First-principles data

1. NbMoCo4 in F-43m: MACE-MPA-0 (machine-learned potential) bulk elastic modulus 212 GPa
2. HgPbZn2Te4 in C2/m: PET-OMAD-S (machine-learned potential) bulk elastic modulus 53 GPa
3. KZnN3O6 in R3, cell parameters taken from KCdN3O6: SevenNet-l3i5 (machine-learned potential) (remark: doubtful: a control may not isolate what it is meant to, or may not be quite as described) bulk elastic modulus 12 GPa
4. Zn3Hg2S4Se in I-4m2: Stillinger-Weber (force field) bulk elastic modulus 71 GPa